Calculated properties

formula; case; theory; remark; integrated IR absorption intensity per cell, summed over both in-plane polarisations [km/mol]
α-cristobalite SiO2(101) with 4.9 single silanols per nm²; band of the O-H stretch of OH bonded to Si (one mode per cell) at the reacting site before the step O-SiMe3* + SiCl4 → O-SiCl3* + SiMe3Cl (earlier: SiMe3(NMe2) binds at O-H and loses NMe2 as HNMe2), 1.6 nm² cell; DFT (PBEsol); "not checked against measurements; rough, from few k-points"; 250